First-principles data

Compound & Symmetry & Method & Resistivity–mean free path product along the worst axis [×10⁻¹⁶ Ω m²] \\
\hline
HfRu₆Al₅ & Immm & r2SCAN & 12.4 \\